Relaxed structures from a DFT study of Ir(MeCp) adsorbed on Ir(111) precovered with 3.7 N per nm²

They can include metastable forms and reference structures, such as a clean host or a free molecule. Learned potentials proposed many of the starting structures, and made any amorphous part.

A slab (C6H7Ir151N6), relaxed in rev-vdW-DF2 with the first 100 atoms held:
170
Lattice="13.643 0 0 -6.8215 11.8152 0 0 0 30" pbc="T T F"
Ir 1.364 0.788 6
Ir 4.093 0.788 6
Ir 6.821 0.788 6
Ir 9.55 0.788 6
Ir 12.279 0.788 6
Ir 0 3.151 6
Ir 2.729 3.151 6
Ir 5.457 3.151 6
Ir 8.186 3.151 6
Ir 10.914 3.151 6
Ir -1.364 5.514 6
Ir 1.364 5.514 6
Ir 4.093 5.514 6
Ir 6.822 5.514 6
Ir 9.55 5.514 6
Ir -2.729 7.877 6
Ir 0 7.877 6
Ir 2.729 7.877 6
Ir 5.457 7.877 6
Ir 8.186 7.877 6
Ir -4.093 10.24 6
Ir -1.364 10.24 6
Ir 1.364 10.24 6
Ir 4.093 10.24 6
Ir 6.822 10.24 6
Ir 0 0 8.228
Ir 2.729 0 8.228
Ir 5.457 0 8.228
Ir 8.186 0 8.228
Ir 10.914 0 8.228
Ir -1.364 2.363 8.228
Ir 1.364 2.363 8.228
Ir 4.093 2.363 8.228
Ir 6.822 2.363 8.228
Ir 9.55 2.363 8.228
Ir -2.729 4.726 8.228
Ir 0 4.726 8.228
Ir 2.729 4.726 8.228
Ir 5.457 4.726 8.228
Ir 8.186 4.726 8.228
Ir -4.093 7.089 8.228
Ir -1.364 7.089 8.228
Ir 1.364 7.089 8.228
Ir 4.093 7.089 8.228
Ir 6.821 7.089 8.228
Ir -5.457 9.452 8.228
Ir -2.729 9.452 8.228
Ir 0 9.452 8.228
Ir 2.729 9.452 8.228
Ir 5.457 9.452 8.228
Ir 0 1.575 10.456
Ir 2.729 1.575 10.456
Ir 5.457 1.575 10.456
Ir 8.186 1.575 10.456
Ir 10.914 1.575 10.456
Ir -1.364 3.938 10.456
Ir 1.364 3.938 10.456
Ir 4.093 3.938 10.456
Ir 6.822 3.938 10.456
Ir 9.55 3.938 10.456
Ir -2.729 6.301 10.456
Ir 0 6.301 10.456
Ir 2.729 6.301 10.456
Ir 5.457 6.301 10.456
Ir 8.186 6.301 10.456
Ir -4.093 8.665 10.456
Ir -1.364 8.665 10.456
Ir 1.364 8.665 10.456
Ir 4.093 8.665 10.456
Ir 6.821 8.665 10.456
Ir -5.457 11.027 10.456
Ir -2.729 11.027 10.456
Ir 0 11.027 10.456
Ir 2.729 11.027 10.456
Ir 5.457 11.027 10.456
Ir 1.364 0.788 12.684
Ir 4.093 0.788 12.684
Ir 6.821 0.788 12.684
Ir 9.55 0.788 12.684
Ir 12.279 0.788 12.684
Ir 0 3.151 12.684
Ir 2.729 3.151 12.684
Ir 5.457 3.151 12.684
Ir 8.186 3.151 12.684
Ir 10.914 3.151 12.684
Ir -1.364 5.514 12.684
Ir 1.364 5.514 12.684
Ir 4.093 5.514 12.684
Ir 6.822 5.514 12.684
Ir 9.55 5.514 12.684
Ir -2.729 7.877 12.684
Ir 0 7.877 12.684
Ir 2.729 7.877 12.684
Ir 5.457 7.877 12.684
Ir 8.186 7.877 12.684
Ir -4.093 10.24 12.684
Ir -1.364 10.24 12.684
Ir 1.364 10.24 12.684
Ir 4.093 10.24 12.684
Ir 6.822 10.24 12.684
Ir 12.271 2.36 14.849
Ir 8.185 4.725 14.842
Ir -2.728 9.454 14.843
Ir 5.455 9.454 14.843
Ir 2.74 -0.001 14.901
Ir 5.454 0.003 14.917
Ir 8.186 -0.001 14.873
Ir 10.918 0.005 14.919
Ir 13.632 -0.001 14.902
Ir 1.364 2.367 14.908
Ir 4.101 2.359 14.851
Ir 6.82 2.364 14.921
Ir 9.553 2.362 14.923
Ir 0.003 4.725 14.909
Ir 2.725 4.725 14.908
Ir 5.464 4.716 14.901
Ir 10.909 4.718 14.902
Ir -4.089 7.087 14.914
Ir -1.36 7.098 14.902
Ir 1.363 7.098 14.851
Ir 4.088 7.1 14.902
Ir 6.818 7.087 14.918
Ir 2.727 9.449 14.924
Ir -5.457 9.457 14.918
Ir 0.002 9.451 14.925
Ir 5.48 1.563 17.15
Ir 8.183 1.583 17.124
Ir 10.892 1.567 17.146
Ir 1.365 3.938 17.053
Ir 6.813 3.933 17.14
Ir 9.562 3.932 17.145
Ir -2.689 6.278 17.072
Ir 5.417 6.279 17.072
Ir -1.354 8.657 17.145
Ir 4.082 8.662 17.142
Ir -2.728 11.039 17.142
Ir -0.015 11.025 17.122
Ir 2.744 11.022 17.121
Ir 5.453 11.039 17.141
Ir -5.458 11.073 17.072
Ir 0.05 1.54 17.166
Ir 2.682 1.543 17.16
Ir -1.376 3.995 17.163
Ir 4.098 3.996 17.159
Ir -0.056 6.283 17.163
Ir 2.785 6.276 17.166
Ir 8.185 6.362 17.168
Ir -4.146 8.635 17.167
Ir 6.877 8.633 17.165
Ir 1.361 8.69 17.151
N -1.341 2.372 18.26
N 4.079 2.373 18.26
N 8.188 4.742 18.276
N 1.369 7.062 18.26
N -2.743 9.443 18.274
N 5.478 9.441 18.271
Ir 1.366 11.774 19.131
H 6.05 2.437 20.533
H 7.658 3.202 20.48
C 9.098 0.831 20.95
H 9.886 1.579 20.892
H 3.417 10.702 20.908
C 7.682 1.109 20.97
C 7.043 2.456 21.002
H 0.964 9.537 20.98
C 1.166 10.605 20.997
C 2.463 11.223 20.953
H -0.896 11.514 20.982
C 0.183 11.652 20.994
H 6.922 2.785 22.048

A slab (C6H7Ir151N6), relaxed in rev-vdW-DF2 with the first 100 atoms held:
170
Lattice="13.643 0 0 -6.8215 11.8152 0 0 0 30" pbc="T T F"
Ir 1.364 0.788 6
Ir 4.093 0.788 6
Ir 6.821 0.788 6
Ir 9.55 0.788 6
Ir 12.279 0.788 6
Ir 0 3.151 6
Ir 2.729 3.151 6
Ir 5.457 3.151 6
Ir 8.186 3.151 6
Ir 10.914 3.151 6
Ir -1.364 5.514 6
Ir 1.364 5.514 6
Ir 4.093 5.514 6
Ir 6.822 5.514 6
Ir 9.55 5.514 6
Ir -2.729 7.877 6
Ir 0 7.877 6
Ir 2.729 7.877 6
Ir 5.457 7.877 6
Ir 8.186 7.877 6
Ir -4.093 10.24 6
Ir -1.364 10.24 6
Ir 1.364 10.24 6
Ir 4.093 10.24 6
Ir 6.822 10.24 6
Ir 0 0 8.228
Ir 2.729 0 8.228
Ir 5.457 0 8.228
Ir 8.186 0 8.228
Ir 10.914 0 8.228
Ir -1.364 2.363 8.228
Ir 1.364 2.363 8.228
Ir 4.093 2.363 8.228
Ir 6.822 2.363 8.228
Ir 9.55 2.363 8.228
Ir -2.729 4.726 8.228
Ir 0 4.726 8.228
Ir 2.729 4.726 8.228
Ir 5.457 4.726 8.228
Ir 8.186 4.726 8.228
Ir -4.093 7.089 8.228
Ir -1.364 7.089 8.228
Ir 1.364 7.089 8.228
Ir 4.093 7.089 8.228
Ir 6.821 7.089 8.228
Ir -5.457 9.452 8.228
Ir -2.729 9.452 8.228
Ir 0 9.452 8.228
Ir 2.729 9.452 8.228
Ir 5.457 9.452 8.228
Ir 0 1.575 10.456
Ir 2.729 1.575 10.456
Ir 5.457 1.575 10.456
Ir 8.186 1.575 10.456
Ir 10.914 1.575 10.456
Ir -1.364 3.938 10.456
Ir 1.364 3.938 10.456
Ir 4.093 3.938 10.456
Ir 6.822 3.938 10.456
Ir 9.55 3.938 10.456
Ir -2.729 6.301 10.456
Ir 0 6.301 10.456
Ir 2.729 6.301 10.456
Ir 5.457 6.301 10.456
Ir 8.186 6.301 10.456
Ir -4.093 8.665 10.456
Ir -1.364 8.665 10.456
Ir 1.364 8.665 10.456
Ir 4.093 8.665 10.456
Ir 6.821 8.665 10.456
Ir -5.457 11.027 10.456
Ir -2.729 11.027 10.456
Ir 0 11.027 10.456
Ir 2.729 11.027 10.456
Ir 5.457 11.027 10.456
Ir 1.364 0.788 12.684
Ir 4.093 0.788 12.684
Ir 6.821 0.788 12.684
Ir 9.55 0.788 12.684
Ir 12.279 0.788 12.684
Ir 0 3.151 12.684
Ir 2.729 3.151 12.684
Ir 5.457 3.151 12.684
Ir 8.186 3.151 12.684
Ir 10.914 3.151 12.684
Ir -1.364 5.514 12.684
Ir 1.364 5.514 12.684
Ir 4.093 5.514 12.684
Ir 6.822 5.514 12.684
Ir 9.55 5.514 12.684
Ir -2.729 7.877 12.684
Ir 0 7.877 12.684
Ir 2.729 7.877 12.684
Ir 5.457 7.877 12.684
Ir 8.186 7.877 12.684
Ir -4.093 10.24 12.684
Ir -1.364 10.24 12.684
Ir 1.364 10.24 12.684
Ir 4.093 10.24 12.684
Ir 6.822 10.24 12.684
Ir 2.729 -0.001 14.849
Ir 0.001 4.728 14.847
Ir 4.092 7.091 14.839
Ir -0.001 9.453 14.846
Ir 4.094 11.814 14.847
Ir 0.002 -0.001 14.906
Ir 4.092 2.349 14.886
Ir -1.361 2.361 14.906
Ir 1.364 2.363 14.906
Ir 6.834 2.364 14.886
Ir 9.55 2.356 14.915
Ir -2.725 4.719 14.918
Ir 2.73 4.734 14.913
Ir 5.455 4.727 14.92
Ir 8.182 4.728 14.864
Ir -1.353 7.084 14.911
Ir 1.362 7.088 14.925
Ir 6.82 7.087 14.921
Ir 9.542 7.077 14.887
Ir 5.452 9.448 14.917
Ir -5.447 9.459 14.886
Ir -2.726 9.459 14.914
Ir 2.728 9.455 14.927
Ir -1.369 11.809 14.915
Ir 1.375 11.807 14.92
Ir 0.006 1.571 17.053
Ir 5.479 1.588 17.076
Ir 8.145 1.577 17.107
Ir 4.083 3.886 17.079
Ir -2.742 6.339 17.066
Ir -0.002 6.302 17.145
Ir 2.704 6.298 17.147
Ir 5.484 6.285 17.145
Ir -4.089 8.616 17.077
Ir 6.869 8.693 17.082
Ir -2.718 11.015 17.14
Ir 2.725 11.029 17.138
Ir 2.726 1.632 17.16
Ir 10.931 1.619 17.153
Ir -1.41 3.913 17.159
Ir 1.421 3.912 17.164
Ir 6.743 3.924 17.163
Ir 9.613 3.911 17.168
Ir 8.17 6.371 17.183
Ir -1.427 8.64 17.163
Ir 1.361 8.665 17.15
Ir 4.084 8.687 17.151
Ir -5.509 10.999 17.158
Ir 5.509 10.985 17.169
Ir -0.007 11.097 17.161
N 2.715 0.004 18.248
N 10.935 0.008 18.274
N 0 4.699 18.269
N 8.182 4.758 18.312
N 4.108 7.079 18.26
N -0.027 9.47 18.26
Ir 8.169 3.081 19.331
H 8.912 0.352 20.154
H 11.325 1.649 20.339
H 6.326 1.125 20.442
C 8.568 1.295 20.575
C 7.201 1.708 20.72
H 11.34 3.329 20.941
C 9.425 2.355 21.041
C 10.915 2.329 21.097
C 7.199 3.035 21.287
C 8.568 3.425 21.478
H 6.319 3.63 21.515
H 8.913 4.386 21.856
H 11.238 1.969 22.088

A slab (C6H7Ir151N6), relaxed in rev-vdW-DF2 with the first 100 atoms held:
170
Lattice="13.643 0 0 -6.8215 11.8152 0 0 0 30" pbc="T T F"
Ir 1.364 0.788 6
Ir 4.093 0.788 6
Ir 6.821 0.788 6
Ir 9.55 0.788 6
Ir 12.279 0.788 6
Ir 0 3.151 6
Ir 2.729 3.151 6
Ir 5.457 3.151 6
Ir 8.186 3.151 6
Ir 10.914 3.151 6
Ir -1.364 5.514 6
Ir 1.364 5.514 6
Ir 4.093 5.514 6
Ir 6.822 5.514 6
Ir 9.55 5.514 6
Ir -2.729 7.877 6
Ir 0 7.877 6
Ir 2.729 7.877 6
Ir 5.457 7.877 6
Ir 8.186 7.877 6
Ir -4.093 10.24 6
Ir -1.364 10.24 6
Ir 1.364 10.24 6
Ir 4.093 10.24 6
Ir 6.822 10.24 6
Ir 0 0 8.228
Ir 2.729 0 8.228
Ir 5.457 0 8.228
Ir 8.186 0 8.228
Ir 10.914 0 8.228
Ir -1.364 2.363 8.228
Ir 1.364 2.363 8.228
Ir 4.093 2.363 8.228
Ir 6.822 2.363 8.228
Ir 9.55 2.363 8.228
Ir -2.729 4.726 8.228
Ir 0 4.726 8.228
Ir 2.729 4.726 8.228
Ir 5.457 4.726 8.228
Ir 8.186 4.726 8.228
Ir -4.093 7.089 8.228
Ir -1.364 7.089 8.228
Ir 1.364 7.089 8.228
Ir 4.093 7.089 8.228
Ir 6.821 7.089 8.228
Ir -5.457 9.452 8.228
Ir -2.729 9.452 8.228
Ir 0 9.452 8.228
Ir 2.729 9.452 8.228
Ir 5.457 9.452 8.228
Ir 0 1.575 10.456
Ir 2.729 1.575 10.456
Ir 5.457 1.575 10.456
Ir 8.186 1.575 10.456
Ir 10.914 1.575 10.456
Ir -1.364 3.938 10.456
Ir 1.364 3.938 10.456
Ir 4.093 3.938 10.456
Ir 6.822 3.938 10.456
Ir 9.55 3.938 10.456
Ir -2.729 6.301 10.456
Ir 0 6.301 10.456
Ir 2.729 6.301 10.456
Ir 5.457 6.301 10.456
Ir 8.186 6.301 10.456
Ir -4.093 8.665 10.456
Ir -1.364 8.665 10.456
Ir 1.364 8.665 10.456
Ir 4.093 8.665 10.456
Ir 6.821 8.665 10.456
Ir -5.457 11.027 10.456
Ir -2.729 11.027 10.456
Ir 0 11.027 10.456
Ir 2.729 11.027 10.456
Ir 5.457 11.027 10.456
Ir 1.364 0.788 12.684
Ir 4.093 0.788 12.684
Ir 6.821 0.788 12.684
Ir 9.55 0.788 12.684
Ir 12.279 0.788 12.684
Ir 0 3.151 12.684
Ir 2.729 3.151 12.684
Ir 5.457 3.151 12.684
Ir 8.186 3.151 12.684
Ir 10.914 3.151 12.684
Ir -1.364 5.514 12.684
Ir 1.364 5.514 12.684
Ir 4.093 5.514 12.684
Ir 6.822 5.514 12.684
Ir 9.55 5.514 12.684
Ir -2.729 7.877 12.684
Ir 0 7.877 12.684
Ir 2.729 7.877 12.684
Ir 5.457 7.877 12.684
Ir 8.186 7.877 12.684
Ir -4.093 10.24 12.684
Ir -1.364 10.24 12.684
Ir 1.364 10.24 12.684
Ir 4.093 10.24 12.684
Ir 6.822 10.24 12.684
Ir 5.458 0.001 14.84
Ir 1.365 2.362 14.847
Ir 5.457 4.724 14.848
Ir -1.365 7.091 14.846
Ir -5.454 9.454 14.841
Ir 2.724 9.454 14.847
Ir 2.733 0.002 14.927
Ir 8.184 0.011 14.935
Ir 4.097 2.365 14.93
Ir 6.829 2.355 14.934
Ir 9.549 2.364 14.88
Ir 12.279 2.359 14.909
Ir -2.731 4.73 14.91
Ir -0.025 4.712 14.939
Ir 2.73 4.715 14.905
Ir 8.159 4.729 14.867
Ir -4.089 7.104 14.898
Ir 1.356 7.095 14.905
Ir 4.088 7.086 14.918
Ir 6.823 7.091 14.91
Ir -2.722 9.455 14.926
Ir 0.003 9.452 14.929
Ir 5.459 9.451 14.913
Ir -6.804 11.812 14.899
Ir 4.08 11.792 14.869
Ir 11.007 1.487 17.099
Ir 8.279 1.631 17.15
Ir -1.449 3.889 17.119
Ir 4.091 3.941 17.147
Ir 9.514 4.058 17.099
Ir 2.69 6.28 17.071
Ir 8.223 6.288 17.055
Ir -4.082 8.667 17.147
Ir 1.361 8.665 17.148
Ir -5.45 11.036 17.145
Ir 2.732 11.08 17.148
Ir 5.461 11.064 17.055
Ir -0.025 1.54 17.161
Ir 2.746 1.58 17.153
Ir 5.47 1.608 17.151
Ir 6.872 3.919 17.152
Ir 1.365 3.994 17.16
Ir -2.775 6.306 17.162
Ir 0.051 6.274 17.168
Ir 5.461 6.363 17.163
Ir 4.151 8.637 17.164
Ir 6.769 8.637 17.167
Ir -1.356 8.676 17.151
Ir -2.732 11.03 17.152
Ir 0.036 11.027 17.153
N 5.488 0.015 18.277
N 1.35 2.381 18.274
N 5.481 4.739 18.264
N -1.352 7.061 18.275
N 8.171 9.444 18.279
N 2.756 9.463 18.261
Ir 10.251 2.763 19.09
H -0.242 3.736 20.427
H -1.208 5.238 20.442
H 9.467 0.63 20.909
H 12.091 1.337 20.895
C 9.861 1.643 20.929
C 11.241 2.015 20.931
H 7.988 2.917 20.915
C 9.073 2.861 20.932
C 11.324 3.457 20.908
C 9.976 3.969 20.946
C -1.065 4.264 20.929
H 9.704 5.021 20.916
H -0.766 4.446 21.975

A slab (C6H7Ir151N6), relaxed in rev-vdW-DF2 with the first 100 atoms held:
170
Lattice="13.643 0 0 -6.8215 11.8152 0 0 0 30" pbc="T T F"
Ir 1.364 0.788 6
Ir 4.093 0.788 6
Ir 6.821 0.788 6
Ir 9.55 0.788 6
Ir 12.279 0.788 6
Ir 0 3.151 6
Ir 2.729 3.151 6
Ir 5.457 3.151 6
Ir 8.186 3.151 6
Ir 10.914 3.151 6
Ir -1.364 5.514 6
Ir 1.364 5.514 6
Ir 4.093 5.514 6
Ir 6.822 5.514 6
Ir 9.55 5.514 6
Ir -2.729 7.877 6
Ir 0 7.877 6
Ir 2.729 7.877 6
Ir 5.457 7.877 6
Ir 8.186 7.877 6
Ir -4.093 10.24 6
Ir -1.364 10.24 6
Ir 1.364 10.24 6
Ir 4.093 10.24 6
Ir 6.822 10.24 6
Ir 0 0 8.228
Ir 2.729 0 8.228
Ir 5.457 0 8.228
Ir 8.186 0 8.228
Ir 10.914 0 8.228
Ir -1.364 2.363 8.228
Ir 1.364 2.363 8.228
Ir 4.093 2.363 8.228
Ir 6.822 2.363 8.228
Ir 9.55 2.363 8.228
Ir -2.729 4.726 8.228
Ir 0 4.726 8.228
Ir 2.729 4.726 8.228
Ir 5.457 4.726 8.228
Ir 8.186 4.726 8.228
Ir -4.093 7.089 8.228
Ir -1.364 7.089 8.228
Ir 1.364 7.089 8.228
Ir 4.093 7.089 8.228
Ir 6.821 7.089 8.228
Ir -5.457 9.452 8.228
Ir -2.729 9.452 8.228
Ir 0 9.452 8.228
Ir 2.729 9.452 8.228
Ir 5.457 9.452 8.228
Ir 0 1.575 10.456
Ir 2.729 1.575 10.456
Ir 5.457 1.575 10.456
Ir 8.186 1.575 10.456
Ir 10.914 1.575 10.456
Ir -1.364 3.938 10.456
Ir 1.364 3.938 10.456
Ir 4.093 3.938 10.456
Ir 6.822 3.938 10.456
Ir 9.55 3.938 10.456
Ir -2.729 6.301 10.456
Ir 0 6.301 10.456
Ir 2.729 6.301 10.456
Ir 5.457 6.301 10.456
Ir 8.186 6.301 10.456
Ir -4.093 8.665 10.456
Ir -1.364 8.665 10.456
Ir 1.364 8.665 10.456
Ir 4.093 8.665 10.456
Ir 6.821 8.665 10.456
Ir -5.457 11.027 10.456
Ir -2.729 11.027 10.456
Ir 0 11.027 10.456
Ir 2.729 11.027 10.456
Ir 5.457 11.027 10.456
Ir 1.364 0.788 12.684
Ir 4.093 0.788 12.684
Ir 6.821 0.788 12.684
Ir 9.55 0.788 12.684
Ir 12.279 0.788 12.684
Ir 0 3.151 12.684
Ir 2.729 3.151 12.684
Ir 5.457 3.151 12.684
Ir 8.186 3.151 12.684
Ir 10.914 3.151 12.684
Ir -1.364 5.514 12.684
Ir 1.364 5.514 12.684
Ir 4.093 5.514 12.684
Ir 6.822 5.514 12.684
Ir 9.55 5.514 12.684
Ir -2.729 7.877 12.684
Ir 0 7.877 12.684
Ir 2.729 7.877 12.684
Ir 5.457 7.877 12.684
Ir 8.186 7.877 12.684
Ir -4.093 10.24 12.684
Ir -1.364 10.24 12.684
Ir 1.364 10.24 12.684
Ir 4.093 10.24 12.684
Ir 6.822 10.24 12.684
Ir 2.727 0 14.849
Ir 0.002 4.726 14.849
Ir 4.09 7.093 14.844
Ir 0.003 9.449 14.847
Ir 4.095 11.814 14.848
Ir -0.001 0.002 14.908
Ir -1.365 2.365 14.907
Ir 1.364 2.363 14.909
Ir 4.09 2.357 14.891
Ir 6.829 2.373 14.884
Ir 9.549 2.361 14.916
Ir -2.727 4.728 14.916
Ir 2.725 4.736 14.922
Ir 5.465 4.739 14.924
Ir 8.185 4.728 14.853
Ir -1.348 7.087 14.906
Ir 1.364 7.081 14.936
Ir 6.823 7.091 14.917
Ir 9.546 7.077 14.884
Ir -5.45 9.457 14.9
Ir -2.728 9.462 14.915
Ir 2.735 9.46 14.932
Ir 5.461 9.452 14.911
Ir -1.372 11.807 14.913
Ir 1.375 11.8 14.906
Ir 0.006 1.576 17.056
Ir 5.501 1.597 17.077
Ir 8.146 1.557 17.068
Ir 4.094 3.89 17.087
Ir -2.73 6.344 17.067
Ir -0.005 6.305 17.139
Ir -4.095 8.612 17.077
Ir 4.077 8.693 17.141
Ir 6.852 8.683 17.134
Ir -2.72 11.021 17.14
Ir 2.721 11.036 17.14
Ir 2.728 1.632 17.161
Ir 10.91 1.639 17.164
Ir -1.418 3.912 17.161
Ir 1.422 3.911 17.16
Ir 6.769 3.909 17.154
Ir 9.593 3.912 17.158
Ir 2.708 6.299 17.151
Ir 5.492 6.271 17.16
Ir 8.19 6.344 17.151
Ir -1.43 8.641 17.165
Ir 1.368 8.662 17.151
Ir -5.509 10.996 17.154
Ir 5.504 11.011 17.155
Ir -0.013 11.093 17.161
N 2.714 0.002 18.25
N 8.184 4.717 18.248
N 10.933 0.019 18.27
N 0.001 4.702 18.26
N 4.088 7.057 18.343
N -0.027 9.467 18.256
Ir 5.493 7.968 19.346
H 7.906 9.508 20.148
H 8.879 6.95 20.251
H 5.469 10.628 20.521
C 7.038 9.013 20.577
H 7.79 5.65 20.783
C 5.75 9.609 20.776
C 8.121 6.675 20.996
C 6.982 7.635 20.983
C 4.88 8.605 21.335
C 5.638 7.387 21.453
H 3.834 8.746 21.595
H 5.271 6.434 21.826
H 8.598 6.686 21.991
